Computed values

1. uncoated NiAl(110) substrate, ordered monolayer of the thiol C11H22S (R-SH → RS* + ½ H2, R = undec-10-enyl), Γ = 4.33 molecules nm⁻², 1/cell: BEEF-vdW on rev-vdW-DF2 geometries (remark: this kind of calculation missed its lab check; such changes were mostly too negative) work function shift relative to the uncoated surface -0.88 eV
2. amorphous Ga-Zn mixed oxide with a molar Ga-to-Zn ratio of 5:1, Ga atom (bonded to 4 O; 3.47 Å from the defect) at interstitial H (charge -1; as a hydroxyl; nearest metals Ga at 2.5 Å, Ga at 2.8 Å, Ga at 2.8 Å, Ga at 2.8 Å and Zn at 3.2 Å): r2SCAN (remark: such values missed their lab check; a learned potential made the glass; metals trap two of the electrons) ⁷¹Ga C_Q 24.5 MHz, electric-field-gradient (EFG) asymmetry η 0.69
3. bare monoclinic-phase ZrO2 (-111) substrate, N atom (bonded to 2 C and Sn; one of 2 alike) of intact adsorbed Sn(NMe2)4, adsorption density 0.75 nm⁻²: r2SCAN on r2SCAN+rVV10 geometries atoms-in-molecules (AIM) charge on N in the ground state -1.31 e, Bader charge on N in the core-hole state, including the charge of the hole -1.20 e, adsorbate Bader electron gain in the core-hole state (overstates charge transfer) 0.17, range (max − min) of N 1s shifts over like atoms in the initial-state approximation 0.10 eV
4. alpha-PbO2-type polymorph of TiO2 with 2 yttrium and 1 molybdenum co-substituted for titanium in every 16 formula units, stress-free, lowest-energy arrangement identified: r2SCAN+rVV10 (remark: this method missed its lab check; the rutile cell is partly reconstructed; the rutile cell can't hold a distortion that may lower it; the α-PbO2-type cell is partly reconstructed; these methods wrongly put other TiO2 phases below rutile; the α-PbO2-type cell's phonons weren't tested) relative energy (rutile = 0) -89.5 meV per formula unit
5. diffusion of the pair of substitutional S and a vacancy on Si sites along the coincidence interface of Si-terminated CoSi2(111) with Si-terminated 3C-SiC(111), matched at 9:13 surface cells, rotated by 13.9°, SiC strained by 1.5% and 1.5%: r2SCAN (remark: this method missed its lab check; an idealized interface) [-101] migration barrier 2.70 eV, [1-21] migration barrier 2.70 eV, minimum migration barrier over directions, relative to the bulk value 0.62 eV, migration barrier in the easiest direction minus the bulk's, plus the segregation energy -1.02 eV
6. zinc-blende CdTe [F-43m], interstitial Cl: r2SCAN+rVV10 with HSE06 band edges (remark: a lower state may be missing) max. stable charge state q 1 e, lowest stable charge state -1 e
7. C [Fd-3m], Cd on C's site, charge -1, spin 1/2, about C3v symmetry, nucleus: C with 3 C at 1.48 to 1.50 Å and 1 Cd at 1.90 Å, 3.09 Å from the atom with the most spin, mean of 3 alike: r2SCAN on HSE06 geometries spin density integrated over the atom's Voronoi cell 0.051 electrons
8. monoclinic HfO2 [P21/c], Cu–Sc defect pair (Cu_i–Sc_Hf), total magnetic moment 0 μB for q = +2 and 1 μB for q = +1: HISS (remark: such values missed their lab check) relaxation energy in charge state +2, from the equilibrium geometry of charge state +1 1.14 eV, Huang–Rhys factor in charge state +2, starting from the geometry of charge state +1 22, energy of the effective phonon mode at charge +2, 1D configuration coordinate for the +2/+1 transition 46 meV, relaxation energy in charge state +1, from the equilibrium geometry of charge state +2 1.25 eV, Huang–Rhys factor in charge state +1, starting from the geometry of charge state +2 25, energy of the effective phonon mode at charge +1, 1D configuration coordinate for the +2/+1 transition 44 meV
9. O-site F in amorphous In-Ga mixed oxide ([In]:[Ga] = 1:1), on a fourfold-coordinated O site with Ga (1.82, 2.01 Å) and In (2.16, 2.20 Å) neighbors in the defect-free host: HSE06 (relaxed in HSE06) (remark: a learned potential made the glass; not checked against measurements; one site in one model) Fermi level, counted upwards from the conduction band minimum, at which the ion takes two electrons and parts into a neutral O vacancy and a distant ion (charge +1) 0.45 eV
10. monoclinic (P21/c) Hf0.5Zr0.5O2 with Sc on 6.25% of the cation sites and Cl on 3.12% of the anion sites, stress-free, one quasi-random Hf15Zr15Sc2O62Cl2 cell: PBEsol (remark: not checked against measurements) ε_∞ (mean) 5.21
11. an O vacancy near the interface of Al2SiO5 on GaN(0001), 5.0 Å into the amorphous Al2SiO5 from interface 1, the Ga face, (0001), of GaN against Al2SiO5, at a site bonded to 2 Al + 1 Si: HSE06 (remark: one site in one model; one charge is only metastable; not converged with the cell's size; a lower structure may be missing; this method missed its lab check; includes rebonding) vertical transition level relative to the valence band maximum of GaN, q = +1 → +2 0.35 eV, Franck-Condon relaxation energy in charge state +2 after the vertical transition from +1 3.02 eV, configuration coordinate displacement ΔQ for the +2/+1 transition 9.8 amu^½ Å
12. 2H-WS2 [P63/mmc], H–Mo defect pair (H_i–Mo_W), 2H phase, experimental lattice parameters, 0 charge state, Cs symmetry: PBEsol length of the defect's H-S bond 1.452 Å
13. Nb on In's site in free-standing monolayer InSe: dielectric-dependent range-separated hybrid r2SCAN charge state with the lowest formation energy at midgap E_F 0.00 e, upper limit of the stable charge-state range 1 e, most negative stable charge state -1 e
14. hexagonal WC [P-6m2], boron trapped by the tungsten vacancy, nearest neighbors of B: 2 C: r2SCAN B Bader charge 1.14 e, B Bader volume 5.0 Å3
15. cubic In2O3, Si–Mg defect pair (Si_In–Mg_In), charge 0, C1 symmetry, atom: the defect's Mg, with 5 O as neighbours: r2SCAN (remark: the structure may be metastable in r2SCAN; further local modes may be missing) maximum eigenvalue of the atom's 3×3 on-site Hessian block (all other atoms frozen) 10.1 eV/Å², self-force constant along the middle principal axis with the rest of the lattice frozen 7.85 eV/Å², smallest eigenvalue of the on-site force-constant matrix with all other atoms held fixed 5.68 eV/Å²
16. orthorhombic TiSi2 [Fddd], Cr substitutional on Ti (Cr_Ti), element-rich limits at μ_i = μ_i(pure element) or where a vacancy formation energy reaches zero, other compounds neglected: PBEsol on r2SCAN geometries (remark: not checked against measurements) defect formation energy of dissolved Cr, Ti-rich chemical potentials, bulk Cr reference 0.93 eV, defect formation energy of dissolved Cr, Si-rich chemical potentials, bulk Cr reference -1.08 eV
17. gas-phase dissociative ionization e⁻ + FeCpMe(CO)2 → FeCpMe(CO) + CO⁺ + 2 e⁻: ωB97M-V//ωB97X-D3(BJ) (remark: not checked against measurements) reaction threshold energy from thermochemistry at 0 K 15.31 eV
18. a 6-atom Nb cluster on TiN(111), with a full layer of O in the places of the next N, lowest form found, unreacted with the surface: RPBE (remark: the same calculation in r2SCAN+rVV10 missed its lab check; a larger cell may hold a lower, longer shape; an idealized termination) energy gain per atom on clustering of isolated adatoms (positive if clustering is favourable) 0.01 eV, per-atom energy with the bulk metal as zero 1.66 eV, cluster binding energy per atom with respect to atoms in vacuum (> 0 if bound) 4.72 eV
19. α-cristobalite SiO2(101) with 4.9 NH2 per nm², band of the scissor of NH2 bonded to Hf and Si (mixed with the scissor of NH2 bonded to Si; 2 modes per cell) at the reacting site after the step N-H* + HfCl4 → N-HfCl3* + HCl, 1.6 nm² cell: r2SCAN+rVV10 (remark: such values missed their lab check in r2SCAN+rVV10; one of several forms of this termination; the product may have lower forms) harmonic vibrational frequency of the band's lowest mode 1564 cm⁻¹, maximum harmonic wavenumber among the band's modes 1568 cm⁻¹
20. zinc-blende GaAs [F-43m], Cu on Ga's site next to Si on Ga's site, in its lowest form at each charge: HSE06 formation energy relative to the unstrained crystal at -1.5% hydrostatic volume strain, defect charge 0 -60 meV, formation energy relative to the unstrained crystal at +1.5% hydrostatic volume strain, defect charge 0 56 meV, E_f(ε) − E_f(0) for charge state q = 0, biaxial strain ε = -2% in the (001) plane, most favorable orientation -164 meV, E_f(ε) − E_f(0) for charge state q = 0, biaxial strain ε = +2% in the (001) plane, most favorable orientation 15 meV, formation enthalpy change of the defect in charge state 0 with uniaxial loading along [110] to -1% strain, preferred orientation -73 meV, formation enthalpy change of the defect in charge state 0 with uniaxial loading along [110] to +1% strain, preferred orientation 1 meV
21. bare Pd(111), ordered monolayer of the phosphonic acid C6H7O3P (R-PO(OH)2 → RPO3H* + ½ H2, R = phenyl), 3.81 molecules per nm², 2 per cell: rev-vdW-DF2 (remark: r2SCAN+rVV10's magnetism here may be an artefact) number of adsorbate–surface bonds averaged over the molecules 2 per molecule, mean O_ads–Pd_surf bond length 2.13 Å
22. cubic Rh [Fm-3m], pulled along [111] under a steady isostatic pressure of 4 GPa, otherwise free to deform, stress and strain zeroed after pressurization: PBEsol (remark: past the first instability in r2SCAN) true stress at 10% tensile strain 36.8 GPa, true stress at 12.5% tensile strain 41.0 GPa, true stress at 15% tensile strain 43.8 GPa, true stress at 17.5% tensile strain 45.5 GPa, true stress at 20% tensile strain 46.4 GPa, true stress at 22.5% tensile strain 46.5 GPa
23. cubic Y2O3 [Ia-3], vacancy–Al defect pair (Va_O–Al_Y), charge +1, spin 1/2, on the Y site with 6 O at a mean 2.28 Å, about C1 symmetry, nucleus: Y with 5 O at 2.20 to 2.39 Å, 4.04 Å from the atom with the most spin: r2SCAN on HSE06 geometries spin density integrated over the atom's Voronoi cell 0.192 electrons
24. gaseous Ga(allyl)Me, name: (allyl)(methyl)gallium: binary-encounter-Bethe (BEB) theory on G0W0 levels//ωB97X-D3(BJ) (remark: not checked against measurements) σ_ion (total, electron impact, 50 eV) 14.6 Å², σ_ion (total, electron impact, 70 eV) 15.2 Å², σ_ion (total, electron impact, 100 eV) 14.6 Å², σ_ion (total, electron impact, 200 eV) 11.6 Å², σ_ion (total, electron impact, 500 eV) 6.95 Å², σ_ion (total, electron impact, 1000 eV) 4.30 Å²